Simulation summary

## BaScGe [P4/nmm], (001) surface
DFT (PBE) results
surface energy γ: 0.3 J m-2

## Hf$_2$Sc$_2$HO [P$\bar{4}$m2, #115], (101)-oriented surface
DFT (PBE) results
surface energy γ: 1.2 J m-2

## La$_2$RuTl intermetallic [P4/mmm, #123], (110)-oriented surface
r2SCAN+rVV10 results
surface energy γ: 0.8 J m-2

## Sr$_2$Rh$_3$Ge (strontium rhodium germanide) [R$\bar{3}$m, #166], (10$\bar{1}$1)-oriented surface
r2SCAN meta-GGA results
surface energy γ: 1.0 J m-2

## RaUO$_4$ (radium uranium oxide) [R$\bar{3}$m, #166], (11$\bar{2}$6)-oriented surface
r2SCAN+rVV10 results
surface energy γ: 0.8 J m-2

## Nb$_3$S$_4$ (niobium sulfide) [P6$_3$/m, #176], (11$\bar{2}$0)-oriented surface
DFT (PBE) results
surface energy γ: 0.8 J m-2

## delafossite LuAgO$_2$, (01$\bar{1}$2)-oriented surface
r2SCAN meta-GGA results
surface energy γ: 0.8 J m-2

## diamond cubic Si [Fd-3m], (111) surface
r2SCAN meta-GGA results
surface energy γ: 1.8 J m-2
measured: surface energy = 1.23 J/m² ((111) face, fracture surface energy)

## La$_4$NiBe intermetallic [Amm2, #38], (013)-oriented surface
r2SCAN meta-GGA results
surface energy γ: 0.8 J m-2

## cubic Rb$_3$Sb [Fm$\bar{3}$m, #225], (311)-oriented surface
r2SCAN+rVV10 results
remark: perhaps lowered by a distortion
surface energy γ: 0.3 J m-2

## K$_2$W$_3$P$_3$ (potassium tungsten phosphide) [P$\bar{6}$m2, #187], (11$\bar{2}$0)-oriented surface
DFT (PBE) results
surface energy γ: 0.4 J m-2

## BaW$_2$S$_7$ (barium tungsten sulfide) [C2, #5], (001)-oriented surface
r2SCAN+rVV10 results
surface energy γ: 0.1 J m-2

## Mg3Pd5 [Pbam], (010) surface
r2SCAN meta-GGA results
surface energy γ: 1.5 J m-2

## CaLaCuSi$_2$ (calcium lanthanum copper silicide) [Cmcm, #63], (010)-oriented surface
r2SCAN meta-GGA results
surface energy γ: 0.6 J m-2

## Th2Au [I4/mcm], (211) surface
DFT (PBE) results
surface energy γ: 1.1 J m-2

## LaLuMg$_2$ intermetallic [Fm$\bar{3}$m, #225], (100)-oriented surface
r2SCAN meta-GGA results
surface energy γ: 1.0 J m-2

## Pd$_6$P (palladium phosphide) [P4/mmm, #123], (100)-oriented surface
r2SCAN meta-GGA results
surface energy γ: 1.5 J m-2

## Ti3Al2N2 [R-3m], (10-17) surface
r2SCAN+rVV10 results
surface energy γ: 1.6 J m-2

## Ta$_3$Mo$_2$C$_4$ (tantalum molybdenum carbide) [R$\bar{3}$m, #166], (10$\bar{1}$4)-oriented surface
r2SCAN+rVV10 results
surface energy γ: 2.9 J m-2

## SnNbS$_2$ (tin niobium sulfide) [P6$_3$/mmc, #194], (0001)-oriented surface
DFT (PBE) results
surface energy γ: 0.4 J m-2

## Nd$_2$MgTiO$_6$ (neodymium magnesium titanium oxide) [R$\bar{3}$, #148], (10$\bar{1}$4)-oriented surface
r2SCAN meta-GGA results
surface energy γ: 1.2 J m-2

## Pt$_2$ZrAl intermetallic [P6$_3$/mmc, #194], (0001)-oriented surface
r2SCAN meta-GGA results
surface energy γ: 2.0 J m-2

## B2 MgSc [Pm$\bar{3}$m, #221], (110)-oriented surface
r2SCAN meta-GGA results
surface energy γ: 1.2 J m-2

## K$_4$BeP$_2$ (potassium beryllium phosphide) [R$\bar{3}$m, #166], (0001)-oriented surface
r2SCAN+rVV10 results
surface energy γ: 0.2 J m-2